First-principles data

Calculations on trigonal Rb2LiCrI6 (P-3m1) with DFT (r2SCAN) yield a formation energy of -1.37 eV/atom.
Calculations on rhombohedral Sc2AsSb (R-3m) with DFT (r2SCAN) yield a formation energy of -1.35 eV/atom.
When Ni3Sn4 (C2/m) is measured, the formation enthalpy is -168 kJ/mol, or -0.249 eV/atom (298 K). With SevenNet-0 (machine-learned potential), we obtain for Ni3Sn4 (R-3m) a formation energy of -0.21 eV/atom.
Calculations on monoclinic KNa2Au3C6 (C2/m) with DFT (LDA) (remark: doubtful: it includes the strain energy of another functional's geometry) yield a formation energy of 0.39 eV/atom.
With PET-OMat-S (machine-learned potential), we obtain for Hg3Zn3Se2S2Te2 (Cm) a formation energy of -0.37 eV/atom.
Calculations on Cu2PS4 (I-42m) with DFT-PBEsol yield a formation energy of -0.29 eV/atom.
With hybrid DFT (HSE06), we obtain for orthorhombic Zr2V3IrGa2 (Imm2) (remark: doubtful: it includes the strain energy of another functional's geometry) a formation energy of -0.35 eV/atom.
Calculations on CrW5B8 (C2) with DFT-PBEsol yield a formation energy of -0.34 eV/atom.